Calculated properties

a single Cl atom inserted into amorphous TaC (in one cell, at the most stable site, with nearby atoms Ta 2.57, Ta 2.57, Ta 2.60, Ta 2.61, C 2.84, C 2.90 Å away) was studied in r2SCAN (remark: a most stable site has a host atom moved to another place, and a lower one may have been missed; a learned potential made the glass), where its frequency of the lowest of three localized Cl vibrations with the host held fixed equals 206 cm^-1, its vibrational wavenumber of Cl in the frozen host (intermediate of three modes) equals 229 cm^-1 and its wavenumber of the highest of three localised chlorine modes in a rigid host equals 312 cm^-1.

Cl adsorbed on Ru(101̄1) (Cl areal density 1.5 nm⁻², minimum-energy site) was studied in rev-vdW-DF2, where its frequency ν of the softest of the three localized Cl modes with the host held fixed equals 121 cm^-1, its Cl local vibrational mode (LVM) frequency, middle of three, host frozen equals 136 cm^-1 and its wavenumber ν̃ of the highest of three localised chlorine vibrations in a static lattice equals 255 cm^-1.